Computed values

Calculations on Bi(0001) on Sc2Si2O7(110) (thortveitite structure) with r2SCAN+rVV10 (remark: this method failed a lab check: a work of adhesion's change between two substrates) yield an ideal work of separation of 0.27 J/m2, a metal–substrate work of adhesion Wa (not exceeding 2σ_metal) of 0.27 J/m2 and a contact angle (CA) of 98 degrees.
Calculations on gadolinium stannate (110) on top of indium fluoride (10-14) with r2SCAN+rVV10 yield an ideal work of separation of 1.85 J/m2 and a shortest interatomic distance across the interface of 2.02 Å.
With r2SCAN+rVV10, we obtain for tin monoxide (001) on top of tin monosulfide (100) an ideal work of separation of 0.32 J/m2, a shortest interatomic distance across the interface of 3.78 Å and a dipole potential step across the interface of 0.03 eV.
Calculations on Co(0001) on Si2N2O(010) (sinoite structure) with r2SCAN+rVV10 (remark: this method failed its lab check) yield an ideal work of separation of 2.35 J/m2, a metal–substrate work of adhesion Wa (not exceeding 2σ_metal) of 2.35 J/m2 and a contact angle (CA) of 94 degrees.
With r2SCAN+rVV10, we obtain for MgAl2Se4(0001) on top of Na2HgO2(001) an ideal work of separation of 0.25 J/m2, a shortest interatomic distance across the interface of 3.03 Å and a dipole potential step across the interface of 0.35 eV.
With r2SCAN+rVV10, we obtain for YNiBi(110) on top of copper indium telluride (110) an ideal work of separation of 1.64 J/m2, a shortest interatomic distance across the interface of 2.58 Å and a dipole potential step across the interface of -0.58 eV.
Calculations on a nickel monoaluminide (110) coating on V-terminated vanadium aluminum carbide (0001) with r2SCAN+rVV10 yield an ideal work of separation of 4.44 J/m2, a metal–substrate work of adhesion Wa (not exceeding 2σ_metal) of 4.00 J/m2, a contact angle (CA) of 0 degrees and a film–substrate separation of 2.14 Å.
With r2SCAN+rVV10, we obtain for Fm-3m Co2FeSi(111) on P63/mmc Zr3Al3C5(0001) an ideal work of separation of 3.29 J/m2, a shortest interatomic distance across the interface of 2.15 Å and a contact potential across the interface of 1.96 eV.
Calculations on P63/mmc Na3As(0001) on P21/c Ba2Bi2O5(10-1) with r2SCAN+rVV10 yield an ideal work of separation of 0.72 J/m2, a shortest interatomic distance across the interface of 2.22 Å and a dipole potential step across the interface of 0.47 eV.
With r2SCAN+rVV10, we obtain for Fm-3m YH2(111) on R-3m BaTiF6(11-20) (remark: this method failed a lab check: work of separation) an ideal work of separation of 0.92 J/m2.
With r2SCAN+rVV10, we obtain for potassium aurate (011) on top of TbNiSb(110) an ideal work of separation of 1.72 J/m2, a shortest interatomic distance across the interface of 2.08 Å and a dipole potential step across the interface of 0.33 eV.
With r2SCAN+rVV10, we obtain for yttrium monoselenide (100) on top of TiAlN2(001) [rock salt (100)] an ideal work of separation of 1.32 J/m2, a shortest interatomic distance across the interface of 2.60 Å and a contact potential across the interface of 0.96 eV.